DFT results

Crystal & Space group & Method & Remark & ΔH$_f$ [eV/atom] & lab value \\
\hline
InBN$_2$ & P$\bar{6}$m2 & LDA & - & 0.87 & - \\
Na3Li2F5 & I4/mmm & PBE & - & -2.76 & - \\
NbAsI & P$\bar{6}$m2 & rev-vdW-DF2 & - & -0.27 & - \\
B$_2$NP & Cm & PBE+D3 & - & -0.52 & - \\
Cs$_2$TeCl$_3$Br$_3$ & R3m & PBE & - & -1.44 & - \\
Pb$_2$Si$_4$CGe$_5$ & P3m1 & PBE & - & 0.42 & - \\
CdHg5Sb4 & P-42m & PBEsol & - & 0.20 & - \\
CsMnVF6 & Imma & PBE+U & - & -3.17 & - \\
K$_2$InCoF$_6$ & Fm$\bar{3}$m & LDA & doubtful: it includes the strain energy of another functional's geometry & -2.49 & - \\
Ca$_2$TaSnO$_6$ & P4/mmm & r²SCAN & - & -2.64 & - \\
Au$_5$Ag$_6$In$_3$ & P3m1 & PBE & doubtful: it includes the strain energy of another functional's geometry & 0.05 & - \\
CsCl-type CoAl & - & PBEsol & - & -0.63 & formation enthalpy -26.4 kcal/mol, or -0.572 eV/atom (CsCl type) \\